| Formula | Case | Method | Result |
|---|---|---|---|
| one HF molecule on free-standing monolayer h-BN with a triangular nine-atom hole (six B and three N) whose 9 rim atoms each carry one H | in its well within the opening | HSE06-D3(BJ) on r2SCAN+rVV10 geometries | calculated gap between the filled and empty levels at Γ (in a periodic sheet of 96 atoms) 5.47 eV |
| one CH4 molecule on free-standing pristine hexagonal bilayer SiO2 | at the transition state for passing through | HSE06-D3(BJ) on r2SCAN+rVV10 geometries | calculated gap between the filled and empty levels at Γ (in a periodic sheet of 84 atoms) 7.41 eV |
| one HF molecule on free-standing pristine monolayer 1H-MoS2 | at the physisorption minimum | HSE06-D3(BJ) on r2SCAN+rVV10 geometries | calculated gap between the filled and empty levels at Γ (in a periodic sheet of 81 atoms) 2.17 eV |